First-principles data

When the oxidation by CH3COOOH in aqueous solution of the Ge–Si bond in SiGe under native oxide (modeled as a Ge(OSiH3)2(SiH3)-SiH3 cluster) (explicit solvation by 3 further H2O, 1 mol/L etchant, a pathway other than the lowest identified, oxidation proceeding in one step) is calculated with r2SCAN-D4/SMD//B3LYP-D4 (remark: this method missed its lab check; ωB97M-V's barriers for Ge and SiGe are far above those from measured etch rates), the effective activation Gibbs energy at 25 °C (maximum rise above the lowest preceding minimum, reactants included) is 50.5 kJ/mol.

When a vacant O site paired with a Li atom occupying a Zn lattice site in ZnO (charge +1, atom: O with 1 Li at 1.87 Å and 3 Zn at 1.93 to 1.95 Å, 1.9 Å from the defect) is calculated with r2SCAN ΔSCF (remark: such values missed their lab check), the O 1s BE shift vs. pristine crystal is -0.17 eV, the initial-state component of the oxygen 1s XPS chemical shift, referenced to the defect-free host is -0.30 eV and the core-hole screening component of the oxygen 1s XPS chemical shift vs. the defect-free crystal is 0.13 eV.

We ran transition-state theory on HSE06-D3(BJ)//r2SCAN+rVV10 on the reaction Sn (adatom) + Al (top layer) → Sn (top layer) + Al (adatom) (an adatom's exchange into the top layer) on clean AlAs(110) (1.36 nm² cell) (remark: not checked against measurements; a structure isn't fully relaxed) and found that its lg(k/s⁻¹) at 400 °C is 0.8, its lg(k/s⁻¹) at 550 °C is 3.0 and its lg(k/s⁻¹) at 700 °C is 4.5.

We ran ωB97X-D3(BJ) on MoO2Cl2 + SiHCl3 → MoO2(SiCl3)Cl + HCl (silylation, gas phase) and found that its ΔS‡(298 K, 1 bar) relative to separated reactants on the singlet surface is -156.8 J/(mol K) and its zero-point energy correction to the activation enthalpy from separated reactants (singlet pathway) is -7.1 kJ/mol.

We ran HSE06 on a water molecule taken up intact or as two OH groups by a loosely packed amorphous InGaZnO4 network of density 4.75 g/cm³ (at a site beside a void where it rests at charge 0 as two hydroxyls, with O bonded to Zn at 2.01 Å, In at 2.29 Å, In at 2.30 Å, and O bonded to Ga at 1.91 Å, In at 2.35 Å, Fermi level at the conduction band minimum, against water vapour) (remark: a learned potential made the glass; not checked against measurements, and a related check on crystals missed; without dispersion; one site in one model) and found that its defect formation energy E^f[X^q] for q = 0 is -1.27 eV.

We ran ωB97M-V//r2SCAN+rVV10 on the reaction Ti(hfac)3* + F* → Ti vacancy + TiF(hfac)3(g) at a top Ti atom (originally bonded to 4 O and 2 F) on anatase TiO2(101) covered with 10.3 F per nm² (1.16 nm^2 surface supercell) (remark: not checked against measurements; a state may be metastable; crowded by its periodic images; the last uptake includes an O atom's return to its site) and found that its etch product desorption energy is 2.57 eV.

We ran harmonic transition-state theory on RPBE//rev-vdW-DF2 on the reaction of adsorbed Al(CH3) with adsorbed H to form adsorbed Al and adsorbed CH4 on Ru(0001) and found that its log10 of the forward rate constant in s⁻¹ at 200 °C, per site at unit coverages is -6.7, its log10 of the forward rate constant in s⁻¹ at 300 °C, per site at unit coverages is -3.3, its log10 of the forward rate constant in s⁻¹ at 400 °C, per site at unit coverages is -0.9 and its base-10 logarithm of the per-site reverse rate constant in s⁻¹ at 300 °C and unit coverages is 2.0.

When ferroelectric orthorhombic (Pca2_1) Hf0.5Zr0.5O2(001) sandwiched between short-circuited W(001) electrodes (single-domain ordered-alloy slab with 8 cation planes, bcc tungsten strained to fit it, atomically abrupt interfaces, polarization measured from the cubic fluorite structure) is calculated with LDA on r2SCAN+rVV10 geometries (remark: the same calculation in HSE06 missed its lab check; the electrode is strained by up to 5.2%), the φBn at the interface where P points from the electrode into the film is 1.13 eV, the electron barrier height for polarization directed toward the interface is 1.31 eV, the hole barrier height for polarization directed away from the interface is 2.86 eV and the hole barrier Φh at the interface with positive bound polarization charge is 2.67 eV.

When the first intermediate in the aqueous cleavage of the Si-N bond of Si(NH2)2(OH)-NHSiH3 (a cluster model of silicon nitride) by water (helped by NH4⁺) (3 further explicit waters, etchant at 1 mol/L, associative path; at this point: adduct) is calculated with B3LYP-D4/C-PCM, the length of the Si–N bond to the leaving group is 1.737 Å.

We ran RPBE on C diffusion along the coincidence interface of Rh(111) with Si-terminated 3C-SiC(111) (4:3 surface unit cells, twist angle 30°, in-plane strain in SiC of 0.7% and 0.7%) (remark: the same calculation in r2SCAN missed its lab check; an idealized interface) and found that its segregation energy, E_seg, with respect to the most stable bulk site in Rh (negative for attraction) is -0.37 eV.

We ran r2SCAN+rVV10//rev-vdW-DF2 on bond scission in Mo(NH2)F6* to give MoF6* and NH2* on a β-Mo2N(001) slab terminated by Mo and N atoms (remark: the same calculation in rev-vdW-DF2 missed its lab check; may include the slab's own magnetism; the barrier may be too low, as DFT didn't follow the whole path) and found that its activation energy from the adsorbed reactant is 0.41 eV.

When the gas-phase dissociation CH2=CMeCOOMe⁺ → CH3OC(O)CCH2⁺ (rearranged) + CH3 (parent molecule: methyl methacrylate) is calculated with ωB97M-V//ωB97X-D3(BJ) (remark: not checked against measurements), the ΔE_diss(0 K) is 3.00 eV.

We ran r2SCAN+rVV10 on the 8-formula-unit SrTiO3 perovskite supercell with 6 La substituted for Sr and 6 Al for Ti (one quasi-random cell, stress-free, space group Ama2) (remark: not checked against measurements) and found that its mean distance between strontium and its coordinating neighbours is 2.705 Å, its shortest Sr bond length is 2.570 Å, its Sr effective coordination number is 11.3, its maximum displacement d_max of Sr from its ideal site is 0.07 Å, its mean distance between lanthanum and its coordinating neighbours is 2.644 Å and its shortest La bond length is 2.493 Å.

When a free-standing 0.92 nm thick (100) film of ZrN in Fm-3m (4 atomic layers) is calculated with PBEsol + non-self-consistent spin-orbit coupling on rescaled r2SCAN geometries, the g(EF), electronic density of states per atom at the Fermi level is 0.404 states/(eV atom).

When the gas-phase dissociation MoCp2Br2⁻ (in loosely held pieces) → MoCpBr2 + Cp⁻ is calculated with ωB97M-V//ωB97X-D3(BJ) (remark: not checked against measurements), the ΔE_diss(0 K) is 2.77 eV.

When an isolated system of one neutral tin atom and one neutral iodine atom (vs. Ecm, classical scattering on the repulsive part of V(r), lowest state found) is calculated with scalar-relativistic CCSD(T) (remark: not checked against measurements), the cross section for momentum transfer at an energy of 100 eV is 5.83 Å² and the cross section for momentum transfer at an energy of 300 eV is 3.74 Å².

When gaseous MgI(NH2) (name: amidoiodomagnesium) is calculated with CCSD(T)//ωB97X-D3(BJ) (remark: not checked against measurements), the vertical IP is 9.05 eV, the adiabatic ionization energy is 8.84 eV, the vertical EA is 0.23 eV, the adiabatic electron affinity Eea is 0.79 eV and the first VDE of the corresponding monoanion is 1.49 eV.

When the reaction SiH3N(CH3)2* → SiH2N(CH3)2* + H* on Ni-terminated δ-Ni2Si(100) (axes b < a < c) is calculated with optB88-vdW//rev-vdW-DF2 (remark: not checked against measurements), the reaction energy at infinite separation of the adsorbed species is -0.29 eV.

When the band of the bend of CH bonded to two C and Hf (the 4th highest in wavenumber of 5 such; 2 modes per cell) at the reacting site before the step O-H* + O-Hf(C5H5)(NMe2)2* → (O)2Hf(C5H5)(NMe2)* + HNMe2 (earlier: HfCp(NMe2)3 binds at O-H and loses NMe2 as HNMe2) on OH-terminated amorphous SiO2 (4.1 OH nm⁻²) (supercell cross-section 1.5 nm²) is calculated with PBEsol (remark: not checked against measurements; one small patch, and a learned potential made the glass), the surface-normal component of the infrared intensity per cell is 0.2 km/mol.

We ran r2SCAN+rVV10 on one Ni atom on free-standing monolayer 1H-WSe2 with two Se vacancies, one in each face and as close as they can be (at the transition state for passing through) and found that its atom–sheet distance, measured from the sheet's mid-plane is 0.82 Å, its QB(Ni) is -0.56 e, its μ_Ni (Hirshfeld) is 0.00 μB, its spin moment of the whole cell (N↑ − N↓) is 0 μB, its shortest Ni–W interatomic distance is 2.25 Å and its E_def of the sheet is 2.83 eV.

When cyclo[CH(SiCl2)CHCHCHCH]* dissociation to (Cp)* and SiCl2* over the Si-terminated hexagonal MoSi2(10-11) surface is calculated with RPBE//rev-vdW-DF2 (remark: not checked against measurements), the reaction energy at infinite separation of the adsorbed species is 0.19 eV.

When an O atom (bonded to Mo, and to Si of the surface) of intact adsorbed MoO2Cl2 on fluorine-passivated Si(100)-2×1 surface with a single F on every dimer atom (surface concentration Γ = 0.85 nm⁻²) is calculated with PBEsol ΔSCF on r2SCAN+rVV10 geometries (remark: its lab check passed, but had no case like this; a bond of the surface opens; less sure, as electrons probably drifted into a level that the hole pulls down), the O 1s core-electron binding energy (CEBE) from the adsorbate-free substrate's vacuum level on a scale anchored to one measured line is 536.93 eV.

We ran r2SCAN on an O atom (bonded to 1 In and 2 Zn; 3.97 Å from the defect) at an O vacancy holding one H (charge -1; as H on metal; the missing O was bonded to 1 In and 2 Zn; nearest metals Zn at 1.8 Å, Zn at 2.0 Å, In at 2.2 Å, In at 3.2 Å and Zn at 3.3 Å) in amorphous In-Zn oxide (In:Zn = 1:2) (remark: not checked against measurements; a learned potential made the glass; it may ionize in a larger cell; metals trap two of the electrons, and in HSE06 such forms are almost never as stable as charge +1; without the cell's charged background, about 0.2 eV higher per unit of positive charge; with the core hole its sign may differ) and found that its initial-state O 1s core-level shift (CLS) from the mean O binding energy in the defect-free film is 0.35 eV and its initial-state oxygen 1s core-electron binding energy minus that of the same atom without the defect is 0.04 eV.

We ran PBEsol on HSE06 geometries on the model's 20 O atoms bonded to two Si in the amorphous SiO2 on the channel's upper face in a stack of La-doped HfO2/SiO2/Si(001) (remark: atoms' shifts narrowly missed their lab check; one small model of the interface) and found that its mean initial-state O 1s chemical shift referenced to the average binding energy in the interior of the amorphous SiO2 on the upper channel surface is 0.00 eV, its lowest initial-state O 1s chemical shift referenced to the average binding energy in the interior of the amorphous SiO2 on the upper channel surface is -0.22 eV and its upper end of the range of initial-state oxygen 1s XPS shifts from the mean peak position inside the amorphous SiO2 covering the channel's top face is 0.33 eV.